Computed values

Tl2HgGeTe4 [I-42m], (100) surface, 12.5 Å film | HISS | EA 4.47 eV
Co3Ag2Al [C2/m], (100) surface, 4.1 Å film | DFT (PBEsol) | net spin moment 0.81 μ_B/atom